When ordered MgS0.5Se0.5 (No. 156) is calculated with SevenNet-l3i5 (machine-learned potential), the c44 is 15.79 GPa, the Poisson's ratio ν_H in the Hill approximation is 0.341, the longitudinal sound velocity v_l (polycrystalline) is 5.257 km/s, the speed of sound (shear waves, polycrystal) is 2.583 km/s and the Debye temperature from elastic constants is 295.3 K. We ran LDA (VWN) on Sn4SiC3 (No. 160) and found that its N(E) within ~0.2 eV of E_F is 0.346 states/eV per atom.